Computed values

LAK on r2SCAN geometries predicts that an O atom (bonded to 2 In and 2 Zn; 2.78 Å from the defect) at interstitial H (charge +1; as a hydroxyl; nearest metals Zn at 2.2 Å, In at 2.5 Å, In at 2.6 Å, Ga at 2.6 Å and In at 2.7 Å) in amorphous InGaZnO4 (remark: such values missed their lab check; a learned potential made the glass) has a quadrupole coupling C_Q of ¹⁷O of -3.29 MHz.
DFT (r2SCAN) gives an O atom (bonded to 1 In and 2 Ga; 2.71 Å from the defect) at interstitial H (charge +1; as a hydroxyl; nearest metals Zn at 2.5 Å, Ga at 2.5 Å, In at 2.6 Å, In at 2.8 Å and In at 2.9 Å) in amorphous In-Ga-Zn oxide (In:Ga:Zn = 3:1:2) (remark: such values missed their lab check; a learned potential made the glass) a quadrupole coupling C_Q of ¹⁷O of 5.23 MHz and a field-gradient asymmetry η of 0.44.
DFT (r2SCAN) predicts that an O atom (bonded to 1 In and 2 Ga at 1.84 to 2.35 Å) in amorphous indium gallium zinc oxide with an atomic ratio of In:Ga:Zn = 1:3:2 (defect-free, quenched sample 7) (remark: such values missed their lab check; a learned potential made the glass) has a quadrupole coupling C_Q of ¹⁷O of 5.96 MHz and a field-gradient asymmetry η of 0.32.
DFT (r2SCAN) predicts that an O atom (bonded to 3 In and 1 Zn; to 2 In and 2 Zn without the defect; 2.89 Å from the defect) at an O vacancy (charge +2; the missing O was bonded to 1 In and 3 Zn; nearest metals Zn at 1.8 Å, Zn at 2.7 Å, In at 3.1 Å, Zn at 3.5 Å and Ga at 3.6 Å) in amorphous indium gallium zinc oxide with an atomic ratio of In:Ga:Zn = 2:1:2 (remark: such values missed their lab check; a learned potential made the glass; includes a lasting rearrangement of the glass) has a quadrupole coupling C_Q of ¹⁷O of -2.73 MHz and a field-gradient asymmetry η of 0.72.
HSE06 on r2SCAN geometries predicts that an O atom (bonded to 4 In at 2.09 to 2.26 Å) in a-In-Zn-O (cation ratio In:Zn = 1:1) (defect-free, quenched sample 4) (remark: such values missed their lab check; a learned potential made the glass) has a quadrupole coupling C_Q of ¹⁷O of -3.27 MHz.
DFT (r2SCAN) gives an O atom (bonded to 3 In at 2.04 to 2.14 Å) in amorphous indium gallium zinc oxide with an atomic ratio of In:Ga:Zn = 2:2:1 (defect-free, quenched sample 8) (remark: such values missed their lab check; a learned potential made the glass) a quadrupole coupling C_Q of ¹⁷O of 5.04 MHz and a field-gradient asymmetry η of 0.46.
HSE06 on r2SCAN geometries gives an O atom (bonded to 2 In and 1 Ga at 1.82 to 2.26 Å) in amorphous indium gallium zinc oxide with an atomic ratio of In:Ga:Zn = 2:3:1 (defect-free, quenched sample 2) (remark: such values missed their lab check; a learned potential made the glass) a quadrupole coupling C_Q of ¹⁷O of -4.46 MHz.
HSE06 on r2SCAN geometries gives an O atom (bonded to 1 In, 1 Ga and 1 Zn; 3.78 Å from the defect) at interstitial H (charge +1; as a hydroxyl; nearest metals In at 2.4 Å, In at 2.5 Å, Ga at 2.6 Å, In at 2.8 Å and In at 3.0 Å) in amorphous indium gallium zinc oxide with an atomic ratio of In:Ga:Zn = 2:1:1 (remark: such values missed their lab check; a learned potential made the glass) a quadrupole coupling C_Q of ¹⁷O of 5.53 MHz.
HSE06 on r2SCAN geometries predicts that an O atom (bonded to 3 In at 2.08 to 2.19 Å) in In2O3 (amorphous) (defect-free, quenched sample 3) (remark: such values missed their lab check; a learned potential made the glass) has a quadrupole coupling C_Q of ¹⁷O of 4.48 MHz.
DFT (r2SCAN) predicts that an O atom (bonded to 2 Ga and 1 Zn; 3.07 Å from the defect) at interstitial H (charge -1; as H on metal; nearest metals Zn at 1.7 Å, In at 2.1 Å, Zn at 2.3 Å, Ga at 2.6 Å and In at 3.2 Å) in amorphous indium gallium zinc oxide with an atomic ratio of In:Ga:Zn = 1:1:2 (remark: such values missed their lab check; a learned potential made the glass; usually not the lowest form at this charge) has a quadrupole coupling C_Q of ¹⁷O of 5.96 MHz and a field-gradient asymmetry η of 0.36.